Computed values

| crystal | system | method | remark | result |
|---|---|---|---|---|
| amorphous In-Ga oxide (In:Ga = 1:5) | O atom (bonded to 3 Ga; 2.67 Å from the defect) at an O vacancy holding one H (charge -1; as H on metal; the missing O was bonded to 1 In and 2 Ga; nearest metals Ga at 1.4 Å, Ga at 1.6 Å, In at 2.4 Å, Ga at 2.9 Å and Ga at 3.4 Å) | LAK on r2SCAN geometries | such values missed their lab check; a learned potential made the glass; metals trap two of the electrons, and in HSE06 such forms are almost never as stable as charge +1 | ¹⁷O C_Q 5.37 MHz |
| amorphous InGaZnO4 (cooled at 270 K/ps) | O atom (bonded to 2 In and 1 Zn; 2.98 Å from the defect) at two interstitial H from a split H2 (charge 0; as one H on metal and a hydroxyl; the metals nearest to either H are Zn at 1.7 Å, In at 2.1 Å, Zn at 2.5 Å, Zn at 2.5 Å and In at 2.7 Å) | LAK on r2SCAN geometries | such values missed their lab check; a learned potential made the glass | ¹⁷O C_Q 3.91 MHz |
| amorphous multicomponent oxide with In, Ga and Zn cations in a mole ratio of 3:2:1 | O atom (bonded to 4 In; 3.00 Å from the defect) at interstitial H (charge +1; as a hydroxyl; nearest metals In at 2.6 Å, In at 2.6 Å, Ga at 2.6 Å, Ga at 2.7 Å and In at 3.0 Å) | LAK on r2SCAN geometries | such values missed their lab check; a learned potential made the glass | ¹⁷O C_Q 0.98 MHz |
| non-crystalline In-Zn oxide of metal composition In:Zn = 1:3 | O atom (bonded to 2 In and 2 Zn; 3.28 Å from the defect) at an O vacancy with one H 4.1 Å away (charge -1; as H on metal; the missing O was bonded to 1 In and 3 Zn; the metals nearest to the vacant site are In at 1.4 Å, Zn at 1.8 Å, Zn at 2.1 Å, Zn at 2.7 Å and Zn at 3.3 Å) | HSE06 on r2SCAN geometries | such values missed their lab check; a learned potential made the glass; it may ionize in a larger cell; metals trap two of the electrons, and in HSE06 such forms are almost never as stable as charge +1; the sign means little, as η is near 1 | ¹⁷O C_Q 2.56 MHz |
| non-crystalline In-Zn oxide of metal composition In:Zn = 2:1 | O atom (bonded to 2 In and 1 Zn; 2.86 Å from the defect) at an O vacancy (charge 0; the missing O was bonded to 3 In and 1 Zn; nearest metals In at 1.6 Å, Zn at 1.8 Å, In at 2.0 Å, In at 2.9 Å and In at 3.7 Å) | HSE06 on r2SCAN geometries | such values missed their lab check; a learned potential made the glass; includes a lasting rearrangement of the glass | ¹⁷O C_Q 4.04 MHz |
| amorphous Ga-Zn oxide (Ga:Zn = 2:1) | O atom (of a hydroxyl; neighbours Ga at 1.92 Å (which has 4 O), Ga at 1.94 Å (5 O); H at 0.990 Å; 0.99 Å from the defect) at interstitial H (charge +1; as a hydroxyl; nearest metals Ga at 2.4 Å, Ga at 2.4 Å, Ga at 2.6 Å, Ga at 2.9 Å and Ga at 2.9 Å) | LAK on r2SCAN geometries | such values missed their lab check; a learned potential made the glass; includes a lasting rearrangement of the glass | ¹⁷O C_Q 6.30 MHz; quadrupole asymmetry parameter η 0.61 |
| amorphous In-Ga-Zn oxide (In:Ga:Zn = 5:1:6) | O atom (bonded to 2 In and 2 Zn at 2.08 to 2.14 Å), defect-free, quenched sample 5 | r2SCAN with semicore states | such values missed their lab check; a learned potential made the glass | ¹⁷O C_Q 3.92 MHz |
| amorphous In-Ga-Zn oxide (In:Ga:Zn = 2:3:1) | O atom (bonded to 2 In and 1 Ga; to 3 In and 1 Ga without the defect; 3.40 Å from the defect) at interstitial H (charge +1; as a hydroxyl; nearest metals Ga at 2.4 Å, In at 2.5 Å, Ga at 2.5 Å, Ga at 2.8 Å and Ga at 3.0 Å) | r²SCAN | such values missed their lab check; a learned potential made the glass; includes a lasting rearrangement of the glass | ¹⁷O C_Q -3.62 MHz; quadrupole asymmetry parameter η 0.76 |